Task: estimate the DFT-HSE06 result for tetragonal La2C in P4/mmm (remark: doubtful: it includes the strain energy of another functional's geometry).
Answer: formation enthalpy 0.1 eV atom⁻¹

Q: What does PET-OMat-S (machine-learned potential) give for MgTiPtPd in F-43m?
A: The minimum optical phonon frequency ω_min at the Γ point (imaginary modes negative) is 77.01 cm⁻¹.

Task: estimate the vdW-DF-C09 result for trigonal K2PbF6 (potassium hexafluoroplumbate(IV)) in P-3m1.
Answer: formation enthalpy -2.7 eV atom⁻¹

Q: What does DFT-r2SCAN give for cubic NiLi in Pm-3m?
A: The ρ is 5.061 g/cc, the mean NN distance is 2.409 Å, the unit-cell parameter a is 2.782 Å and the ⟨d⟩ from the Ni site to its 8 NNs is 2.409 Å.

Q: What does DFT-PBEsol give for monoclinic ZnWO4 (zinc tungsten oxide) in C2/c?
A: The computed Eg is 3.1 eV.

Q: What does SevenNet-0 (machine-learned potential) give for trigonal SrZn2F6 in P-31m?
A: The formation enthalpy is -2.8 eV atom⁻¹.

Q: What does DFT-PBEsol give for orthorhombic Ba2Ru2RhAuB4 in C222 (remark: without LO-TO splitting)?
A: The top zone-centre optical mode is 680 cm⁻¹.

Q: What does HISS+SOC give for TiHfZr2 in P4/mmm?
A: The average volume per atom is 22 Å³ per atom.

Task: estimate the DFT-r2SCAN result for cubic BaPbGe2O6 in Fm-3m.
Answer: formation enthalpy -1.9 eV atom⁻¹

Q: What does PBEsol+DMFT give for tetragonal Zr2TiPt in P4/mmm?
A: The largest screened d-shell local moment in the paramagnetic phase is 0.272 Bohr magnetons, the maximum short-time (τ = 0) d-shell moment is 1.675 Bohr magnetons and the mass enhancement m*/m is 1.121.

Task: estimate the r²SCAN+D3(BJ)-ATM result for hexagonal Pd2Ge in P-62m (+3.6% shear strain between [0001] and [11-20]).
Answer: N(E) within ~0.2 eV of EF 0.235 states/eV per atom, strain energy per atom 5.190 meV/atom and shear stress σs 3.083 GPa

Q: What does DFT-PBEsol give for orthorhombic La2ZnSi in Amm2?
A: The average volume per atom is 25 Å³ per atom.